Computed values

With r2SCAN, we obtain for PtAu2O5 (P-1) a volume per atom of 15 Å3/atom.

Calculations on PtY2Se4 (P21/c) with r2SCAN+rVV10 yield a net magnetic moment μ of 0.0 μB per atom.

Calculations on the (1-10) surface of CrTa17N9 (P1) with r2SCAN yield a surface formation energy of 2.9 J m⁻².

With r2SCAN, we obtain for ReCo2Pt (I-4m2) a highest magnetic moment on any atom of 1.66 μB, a magnetization of 0.00 T, an abs(P(EF)) of 0.00 % and an energy advantage of parallel spin alignment over the best alternative arrangement of -6.7 meV per magnetic atom.

With r2SCAN, we obtain for Mn2Rh3O8H (R-3m) a calculated density of 6.49 g/cc, an E_compound − E_competing phases of 37 meV/atom and a cohesive energy of the solid of 4.75 eV per atom.

With PBEsol, we obtain for NbNiC (P4/mmm) a calculated density of 8.16 g/cc, an E_compound − E_competing phases of 67 meV/atom and a N(EF) of 0.81 per eV per atom.

Calculations on CrRuSbO7 (P-1) with r2SCAN+U+rVV10 yield a heat of formation of -1.5 eV per atom.

With the RPA on the volume (on r2SCAN's orbitals), we obtain for ReMgN3 (Cmme) a volume in the random-phase approximation of 18.19 Å3/atom.